compound	space group	case	theory	volume [A^3/atom]
Mg6Zn2Te7Se	Imm2	-2.25% (001) biaxial strain	DFT-PBEsol	24.7
HAuO2	Pmn21	at 10 gigapascals	DFT-PBE	9.6